First-principles data

HfAl (Cmcm), randomly placed Hf atoms on Al sites, 6.2 per 100 lattice sites, or 12% of the Al sites
functional: PBEsol
N(EF): 0.65 states/(eV atom)

Ti (P6_3/mmc, hexagonal), randomly located hydrogen interstitial defects (H_i), 3.1 for every 100 atomic sites of the perfect crystal
functional: LDA on PBEsol geometries
N(EF): 1.1 states/(eV atom)